Calculations on boron substituting for silicon with added hydrogen close to the interface between HfO2 and Si(001) (0.0 Å deep in a-HfO2 from interface 1 (top (001) surface of Si)) with r2SCAN (remark: one site in one model; the passivant doesn't stay bonded at the defect; not checked against measurements) yield a binding energy relative to interstitial H at a depth of 7.9 Å in the Si (positive if bound) with the Fermi level at the Si conduction band minimum of 1.66 eV.